First-principles data

With r²SCAN-D4//rev-vdW-DF2, we obtain for the release of one mole of TaBr<sub>5</sub> gas from 1/2 mol of crystalline Ta<sub>2</sub>Br<sub>10</sub> (crystal of discrete molecules packed in C2/m, 3 f.u. in the primitive cell) (remark: the same calculation in rev-vdW-DF2 missed its lab check on differences between like compounds) a magnitude of the static lattice energy (vibrations neglected) of 81.4 kJ mol⁻¹ and a ΔH<sub>sub</sub>(298 K) of 76.5 kJ mol⁻¹.
With rev-vdW-DF2, we obtain for the sublimation of 2 mol of solid ZnCl<sub>2</sub> to 1 mol of gaseous Zn<sub>2</sub>Cl<sub>4</sub> (layered crystal, P42/nmc, 2 formula units in the primitive cell) (remark: this method missed its lab check on differences between like compounds; this functional's sublimation energies depend on the pseudopotentials) a magnitude of the static lattice energy (vibrations neglected) of 193.0 kJ mol⁻¹ and a ΔH<sub>sub</sub>(298 K) of 188.0 kJ mol⁻¹.
With r²SCAN+rVV10//rev-vdW-DF2, we obtain for bulk solid WF<sub>6</sub> (molecular solid crystallizing in Pnma with 4 formula units in the primitive cell) (remark: the same calculation in rev-vdW-DF2 missed its lab check on differences between like compounds; the volume may be wrong, to judge by measurements) a magnitude of the static lattice energy (vibrations neglected) of 54.1 kJ mol⁻¹ and a ΔH<sub>sub</sub>(298 K) of 49.0 kJ mol⁻¹.
With r²SCAN+rVV10//rev-vdW-DF2, we obtain for the sublimation Al2(NHtBu)2Cl4(s) → Al2(NHtBu)2Cl4(g) (molecular solid in P21/c, primitive cell of 2 formula units, assumed to pack like the corresponding gallium compound) (remark: the same calculation in rev-vdW-DF2 missed its lab check on differences between like compounds) a magnitude of the static lattice energy (vibrations neglected) of 121.0 kJ mol⁻¹ and a ΔH<sub>sub</sub>(298 K) of 117.2 kJ mol⁻¹.